Computed values

Crystal & Space group & System & Functional & Remark & Result \\
\hline
GaN (P63mc) with Ca on 2.78% of the Ga sites (1.2×10²¹ cm⁻³) & - & periodic array of neutral dopants, at the undoped r2SCAN lattice, no spin-orbit coupling & DFT (r2SCAN) & not checked against measurements; its carriers are neither clearly free nor bound; the valence band edge is ill-defined & theoretical ⟨E⟩ − E_v of the minority-spin impurity band in the bandgap 0.18 eV; theoretical lower edge of the minority-spin impurity band in the gap relative to the VBM 0.14 eV; theoretical highest energy of the dopant-induced gap band in the minority spin channel with respect to the VBM 0.20 eV; minority-spin (↓) in-gap IB filling 9 %; Ca site-projected character of the minority-spin impurity band (IB) within the bandgap 7 %; degree of localisation of the minority-spin in-gap impurity band on the atoms neighbouring Ca 46 % \\
lattice diffusion of Co in fcc Rh & - & - & RPBE & the same calculation in r2SCAN missed its lab check & E_m of the substitutional Co–Rh vacancy pair 1.52 eV \\
reaction of adsorbed CH₃OH with adsorbed Cl to give adsorbed CH₃O and adsorbed HCl on Ru(0001) pre-covered with 5.9 Cl atoms per nm² & - & surface cell area 1.02 nm² & r2SCAN+rVV10//rev-vdW-DF2 & not checked against measurements & energy of reaction with all species adsorbed separately 1.08 eV \\
Mg on Ta's site in amorphous Ta40W35Si25 & - & mean over sites & DFT (r2SCAN) & not checked against measurements; a learned potential made the glass; only 1 site gave a value; sites were chosen for an easy hop of the host's atom & binding energy of the solute–V_Ta pair at neighbouring sites (positive = bound) 0.33 eV; migration energy for exchange with a neighbouring Ta vacancy 0.16 eV; Q − Q_self for the vacancy hop, with Ta as the self-diffusing atom (barrier difference less binding) -1.58 eV \\
clean (100) surface of TiN & - & surface Ti atom (bonded to 5 N, and to F of the adsorbate; 0.1 Å below the adsorbate-free surface's top heavy atom; one of 4 alike) beside intact adsorbed TaF5, at a coverage of 0.86/nm² & PBEsol ΔSCF on r2SCAN+rVV10 geometries & its lab check passed, but had no case like this & Ti 2p3/2 core-level shift with respect to the substrate line 0.09 eV \\
amorphous In-Ga-Zn oxide (In:Ga:Zn = 3:2:1) & - & O atom (bonded to 1 In, 1 Ga and 1 Zn at 1.82 to 2.10 Å), defect-free, quenched sample 7 & HSE06 on r2SCAN geometries & such values missed their lab check; a learned potential made the glass & oxygen-17 quadrupolar coupling C_Q 4.89 MHz \\
hydroxylated monoclinic ZrO₂(-111) surface (4.5 bridging OH/nm²) & - & C atom (bonded to H, N and 2 C; C-N 1.47 Å, C-C 1.54 Å) of intact adsorbed SiH3(NiPr2), at a coverage of 0.75/nm² & HSE06 ΔSCF on r2SCAN+rVV10 geometries & its lab check passed, but had no case like this; a bond of the surface opens & BE(C 1s) relative to E_vac of the surface prior to adsorption (single-line experimental calibration) 290.09 eV \\
Al(acac)Cl adsorbed on Al/Cu-terminated η2-CuAl(001) (axes b < c < a) & - & acac: acetylacetonate & rev-vdW-DF2 & - & net QTAIM charge on the adsorbate -1.12 e; change in work function due to adsorption of one adsorbate per 1.23 nm² 0.23 eV; highest adsorbate normal-mode frequency (harmonic approximation) 3066 1/cm \\
Si & - & defect pair of a substitutional Sn impurity and the Cu interstitial (Sn_Si–Cuᵢ), charge 0, spin 1/2, about C2v symmetry, nucleus: Si with 4 Si at 2.36 Å, 4.71 Å from the atom with the most spin, mean of 2 alike & hybrid DFT (HSE06) & probably depends on the cell's size; the isotropic part lacks core polarization & smallest-magnitude principal value of the ²⁹Si hyperfine tensor -28.6 MHz; intermediate-magnitude principal value of the ²⁹Si hyperfine tensor -28.6 MHz; ²⁹Si HF tensor principal value A_ii (largest in magnitude) -29.7 MHz \\
short-circuited metal-ferroelectric-metal capacitor of P4mm PbTiO₃(001) with RuO₂-terminated SrRuO₃(001) as the metal & - & 17 cation planes thick, PbO-terminated, cubic perovskite SrRuO₃ electrodes strained to the film, abrupt single-domain model, with Ca replacing all outermost cations at the top interface, P pointing away from the top interface & r2SCAN+rVV10 & the same calculation in HSE06 missed its lab check; sensitive to spin; a band edge is near the Fermi level in r2SCAN+rVV10, so carriers may spill into the film & electron barrier Φ_e at the interface with negative bound polarization charge 1.54 eV; Φ_n (P pointing toward the interface) 0.12 eV; depth of the valence-band maximum below the electrode Fermi level (P away from the interface) 0.42 eV; φ_Bp at the interface where P points from the film into the electrode 1.84 eV \\
TaC & Fm-3m & interstitial S diffusion, S on the C sublattice in equilibrium, displaced C ejected, ambient 1 bar of S₂, dilute-limit, compound formation neglected & PBEsol + harmonic transition-state theory on rescaled r2SCAN geometries and vibrations & not checked against measurements; the small cell strains the interstitial, raising its energy; the small cell strains the saddle, raising its energy & log₁₀[Φ/(atoms m⁻¹ s⁻¹)] at 100 °C -104.5; log₁₀[Φ/(atoms m⁻¹ s⁻¹)] at 400 °C -50.2; log₁₀[Φ/(atoms m⁻¹ s⁻¹)] at 800 °C -25.0 \\
amorphous ternary oxide containing indium and zinc in a mole ratio of 1 to 3 & - & O atom (neighbours Zn at 2.04 Å (which has 4 O), Zn at 2.12 Å (5 O), In at 2.14 Å (6 O), In at 2.17 Å (5 O)), pristine, quenched model 5, 1 eV broadening, energies calibrated against the measured ZnO peak & r2SCAN with a full core hole & such values missed their lab check; a learned potential made the glass & O K-edge absorption onset at a cross section of 0.25 Mb 531.62 eV; spectral centroid E_c of the oxygen K-edge absorption in the range 528 to 548 eV 538.11 eV; energy of the 1st of 2 peaks in the oxygen K-edge X-ray absorption spectrum 533.4 eV; O K-edge XAS peak position (peak 2 of 2) 538.3 eV \\
rutile TiO2 & P42/mnm & Ni on Ti's site, net spin 0 μB at charge 0 and 1 μB at charge -1 & DD-r2SCAN & the same atoms are lower as another defect; the spin is unsure; a lower electronic state was found; depends on the cell's size; such values missed their lab check & photon energy of vertical emission on electron capture at charge 0, if radiative 1.89 eV \\
amorphous Ga-Zn oxide (Ga:Zn = 1:1) & - & O atom (bonded to 2 Ga and 1 Zn; 2.24 Å from the defect) at interstitial H (charge -1; as H on metal; nearest metals Ga at 1.5 Å, Zn at 2.8 Å, Zn at 2.9 Å, Ga at 3.1 Å and Ga at 3.2 Å) & DFT (r2SCAN) & such values missed their lab check; a learned potential made the glass; usually not the lowest form at this charge & oxygen-17 quadrupolar coupling C_Q 4.69 MHz; quadrupolar asymmetry 0.80 \\
Ge dangling bond (backed by two Si and one Ge) with N in place of the Ge near the interface of SiO2 on relaxed Si0.5Ge0.5(001) & - & Si₀.₅Ge₀.₅ side of interface 1, d = 1.4 Å & TASK & one site in one model; one charge is only metastable; the same calculation in HSE06 missed its lab check & Fermi level position above the Si₀.₅Ge₀.₅ VBM where the stable charge state changes between 0 and -1 0.97 eV; Fermi level position above the Si₀.₅Ge₀.₅ VBM where the stable charge state changes between -1 and -2 1.09 eV \\
reaction Ni(CH2CHCH2)(Cp)* → Ni(CH2CHCH)(Cp)* + H* on Al-terminated Ni2Al3(10-11) & - & - & RPBE//rev-vdW-DF2 & this method puts whole depositions too far uphill & energy of reaction with all species adsorbed separately -1.79 eV \\
amorphous In-Ga-Zn oxide (In:Ga:Zn = 2:1:3) & - & Zn atom (bonded to 5 O; 3.70 Å from the defect) at interstitial H (charge +1; as a hydroxyl; nearest metals Ga at 2.4 Å, In at 2.5 Å, Zn at 2.6 Å, Zn at 2.7 Å and In at 3.2 Å) & LAK on r2SCAN geometries & such values missed their lab check; a learned potential made the glass; includes a lasting rearrangement of the glass & ⁶⁷Zn NMR quadrupolar coupling parameter C_Q 17.1 MHz \\
amorphous ternary oxide containing indium and gallium in a mole ratio of 1 to 5 & - & O atom (bonded to 3 Ga; 3.05 Å from the defect) at an O vacancy holding one H (charge -1; as H on metal; the missing O was bonded to 1 In and 2 Ga; nearest metals Ga at 1.7 Å, In at 1.8 Å, Ga at 2.2 Å, Ga at 3.2 Å and Ga at 3.3 Å) & HSE06 on r2SCAN geometries & such values missed their lab check; a learned potential made the glass; metals trap two of the electrons, and in HSE06 such forms are almost never as stable as charge +1 & oxygen-17 quadrupolar coupling C_Q 6.89 MHz \\
adsorbed Pt monomer on compressively strained Ti(0001) (1.5%, biaxial) & - & - & r2SCAN+rVV10 & this method missed its lab check on metal adatoms & E_ads (vs. isolated atom, negative = bound) -7.201 eV \\
gaseous MnCp(CO)2(PH3) & - & name: dicarbonyl(cyclopentadienyl)(phosphine)manganese & binary-encounter-Bethe (BEB) theory on G0W0 levels//ωB97X-D3(BJ) & not checked against measurements & total electron-impact ionization cross section at 50 eV 25.3 Å²; total electron-impact ionization cross section at 70 eV 27.1 Å²; total electron-impact ionization cross section at 100 eV 26.9 Å²; total electron-impact ionization cross section at 200 eV 22.1 Å²; total electron-impact ionization cross section at 500 eV 13.4 Å²; total electron-impact ionization cross section at 1000 eV 8.22 Å² \\
oxidation of the Si–Ge bond in SiGe (modeled by the cluster SiH(GeH₃)₂-GeH₃) by H₂O₂ combined with HF in aqueous solution & - & multi-step oxidation pathway, 3 extra explicit waters, 1 mol L⁻¹ pre-associated etchant & r2SCAN-D4/SMD//B3LYP-D4 & this method missed its lab check & ΔG_RC relative to isolated reactants (T = 25 °C) 26.0 kJ/mol; free energy of activation from the separated reactants to the first transition state at 25 °C (Si–O bond formation with 2 hydrogen transfers) 110.6 kJ/mol; Gibbs free energy of the intermediate (adduct) relative to the separated reactants at 25 °C 110.2 kJ/mol; free energy of the second TS referenced to infinitely separated reactants (Ge–O forms, Si–Ge breaks, O–O breaks, 2 H transfers) at 25 °C 91.4 kJ/mol; ΔG_PC relative to isolated reactants (T = 25 °C) -386.5 kJ/mol \\
Al vacancy in the near-interface region of Si₃N₄ on polar-face Al₀.₂₅Ga₀.₇₅N & - & 3.2 Å into the Al0.25Ga0.75N from interface 1, the metal face, (0001), of Al0.25Ga0.75N against Si3N4, at a site bonded to 4 N, Fermi level at the VBM of Al0.25Ga0.75N, against fcc Al & HISS & one site in one model; a nearby site is lower; a lower state of another sort isn't counted; the defect moves or rebonds away from this site; a hybrid's energy for a metal is a doubtful reference; not checked against measurements & ΔH_f (q = -3) 16.52 eV \\
(Ga, Lu) co-doped layered hexagonal AlN with 12.5% Ga and 12.5% Lu on the cation sites, layers held flat & - & relaxed lattice parameters and positions (zero stress), one Al₃₆Ga₆Lu₆N₄₈ SQS, no configurational averaging & DFT (r2SCAN) & not checked against measurements & energy difference from the wurtzite phase, E − E_wurtzite 239.8 meV per formula unit \\
hafnon (HfSiO₄) & - & Co-on-Hf substitution (Co_Hf), charge 0, spin 5/2, about Cs symmetry, nucleus: Co with 6 O at 1.98 to 2.12 Å, part of the defect and with the most spin & DD-PBE0 on HSE06 geometries & - & Voronoi spin population of the atom 3.270 electrons \\